First-principles data

LDA gives MoWVReS$_{8}$ (Cm, #8) (remark: doubtful: it includes the strain energy of another functional's geometry) an enthalpy of mixing ΔH$_{mix}$ from the Imm2 end members W$_{2}$VReS$_{8}$ and Mo$_{2}$VReS$_{8}$ of -0.857 meV per atom.